DFT results

We ran DFT-r2SCAN on orthorhombic Si₅C₃ (Amm2) (under 12 GPa pressure) and found that its V/N is 11.4 Å³ per atom.

When trigonal Pt₂ZrS₅Se (P3m1) is calculated with HSE06+D3(BJ), the V/N is 18.9 Å³ per atom.

We ran PET-OMat-S (machine-learned potential) on trigonal Al₂BP₃ (P3m1) (under 1.5 GPa pressure) and found that its V/N is 17.5 Å³ per atom.

We ran DFT-r2SCAN on orthorhombic ordered Mg₀.₅Zn₀.₅S₀.₅Se₀.₅ (Pmm2) and found that its V/N is 22.7 Å³ per atom.

We ran PET-OMat-S (machine-learned potential) on L21 AlFe₂Ta and found that its V/N is 12.9 Å³ per atom.

When Fr2MnI2Cl4 (I4/mmm) (+0.5% biaxial strain in the (001) plane) is calculated with r2SCAN+rVV10, the V/N is 33.2 Å³ per atom.

When tetragonal Pt₈Ta (I4/mmm) is calculated with HISS, the V/N is 15.1 Å³ per atom.

When trigonal ordered Zn₀.₅Cd₀.₅Se (P3m1) (periodic 2/2 multilayer) is calculated with Stillinger-Weber (force field), the V/N is 25.1 Å³ per atom.